Within r2SCAN, Sc4SnGeN (space group Cmcm) is found to have a density of states within about 0.4 eV of the Fermi level of 0.650 states/eV per atom and an energy of mixing from Sc4Sn2N and Sc4Ge2N in the I4/mmm structure of 17.77 meV/atom. Within HSE06, a neutral In monovacancy (VIn) in ZrInSn (space group Cmcm) (36-atom cell) is found to have a density of states within about 0.4 eV of the Fermi level of 0.395 states/eV per atom. Within r2SCAN, a substitutional Al impurity at the Ga site (AlGa) in ScCu9Ga2 (space group R-3m) (1 in 8) is found to have a density of states within about 0.4 eV of the Fermi level of 0.458 states/eV per atom. RuO2 (space group Pa-3) was studied in r²SCAN-L, where its density of states within about 0.4 eV of the Fermi level equals 0.547 states/eV per atom. A substitutional Hf impurity at the Zr site (HfZr) (15-fold site) in Zr5Ge3 (space group P63/mcm) (1 in 20) was studied in r²SCAN+D3(BJ)-ATM+SOC, where its density of states within about 0.4 eV of the Fermi level equals 0.495 states/eV per atom. A substitutional Y impurity at the Sc site (YSc) in LaScP (space group I4/mmm) (1 in 10) was studied in HSE06, where its density of states within about 0.4 eV of the Fermi level equals 0.848 states/eV per atom. Within HSE12, neutral Pt on the Ge site (PtGe) in Pt4GeSi (space group P4/mmm) (24-atom cell) is found to have a density of states within about 0.4 eV of the Fermi level of 0.270 states/eV per atom. A neutral N interstitial in ZrAsS (space group C2/m) (30-atom cell) was studied in HISS, where its density of states within about 0.4 eV of the Fermi level equals 0.085 states/eV per atom.